Simulation summary

the reaction Ir(CH2CHCH2)3(g) → Ir(s) + 2 CH2CCH2(g) + 3/2 C2H2(g) + 2 H2(g) was studied in RPBE//rev-vdW-DF2 (remark: this method missed its lab check, putting depositions too far uphill), where its E_elec(products) − E_elec(reactants) equals 4.74 eV, its Gibbs reaction energy at 200 °C, all gases at 1 bar each equals 0.73 eV, its Gibbs reaction energy at 300 °C, all gases at 1 bar each equals 0.03 eV and its Gibbs reaction energy at 400 °C, all gases at 1 bar each equals -0.66 eV.
Within optB88-vdW//rev-vdW-DF2, the reaction Rh(hfac)(CO)2(g) + 3/4 Al(CH3)3(g) → Rh(s) + 3/4 Al(hfac)(CH3)2(g) + 1/2 CF3CHO(g) + 1/2 C2H4(g) + 2 CO(g) (hfac: hexafluoroacetylacetonate) (remark: this method missed its lab check, putting depositions too far uphill) is found to have an E_elec(products) − E_elec(reactants) of 0.32 eV, a Gibbs reaction energy at 200 °C, all gases at 1 bar each of -1.15 eV, a Gibbs reaction energy at 300 °C, all gases at 1 bar each of -1.43 eV and a Gibbs reaction energy at 400 °C, all gases at 1 bar each of -1.71 eV.
the reaction TiCpCl3(g) + Si3H8(g) → TiSi2(s) + CpH(g) + SiCl2(g) + 3 H2(g) + HCl(g) was studied in r²SCAN+rVV10//rev-vdW-DF2 (remark: this method missed its lab check, putting depositions too far uphill), where its E_elec(products) − E_elec(reactants) equals 3.06 eV, its Gibbs reaction energy at 200 °C, all gases at 1 bar each equals 0.70 eV, its Gibbs reaction energy at 300 °C, all gases at 1 bar each equals 0.25 eV and its Gibbs reaction energy at 400 °C, all gases at 1 bar each equals -0.19 eV.
Within rev-vdW-DF2, the deposition of W(s) from WBr5(g) and 5/2 CH3CH2OH(g), releasing 5/2 CH3CHO(g) and 5 HBr(g) (remark: this method missed its lab check, putting depositions too far uphill) is found to have an E_elec(products) − E_elec(reactants) of 3.12 eV, a Gibbs reaction energy at 200 °C, all gases at 1 bar each of -0.27 eV, a Gibbs reaction energy at 300 °C, all gases at 1 bar each of -0.83 eV and a Gibbs reaction energy at 400 °C, all gases at 1 bar each of -1.38 eV.